* Nb₂TiVS₆O₂ (space group C2/m, no. 12): DFT (r2SCAN) mean O–neighbor distance (3 nearest neighbors) 2.060 Å, mean S–neighbor distance (3 nearest neighbors) 2.448 Å